Simulation summary

[r²SCAN] amorphous InGaZnO4, In atom (neighbours O at 2.02, 2.05, 2.12 and 2.22 Å; nearest metal Zn at 3.28 Å; 3.05 Å from the defect) at an O vacancy (charge +2; the missing O was bonded to 3 In and 1 Ga; nearest metals In at 2.1 Å, Ga at 2.3 Å, In at 2.5 Å, In at 3.0 Å and Ga at 3.3 Å) (remark: not checked against measurements; a learned potential made the glass; includes a lasting rearrangement of the glass; without the cell's charged background, about 0.2 eV higher per unit of positive charge; with the core hole its sign may differ): initial-state indium 1s core-electron binding energy minus its mean value in the film without defects = 0.52 eV, initial-state indium 1s core-electron binding energy minus that of the same atom without the defect = 0.63 eV
[r²SCAN] α-quartz silicon(IV) oxide, point defect V(Si), M_tot = 0 μ_B at q = -2, M_tot = 1 μ_B at q = -3 (remark: a lower electronic state was found; an unsure charge correction; one vibration describes it poorly; such barriers missed their lab check, and real ones can be far lower): classical barrier for electron capture at charge state -2 (configuration-coordinate diagram) = 0.20 eV